Calculated properties

Calculations on InSc2AlN4 (space group P3m1) with PET-OMAD-S (machine-learned potential) yield a volume per atom of 14 Å³/atom. With PET-MAD-S 1.6 (machine-learned potential), we obtain for Pb2 Se2 Sn1 Te1 (space group I4mm, tetragonal) (uniaxial [100] strain of -0.75%) a volume per atom of 31 Å³/atom.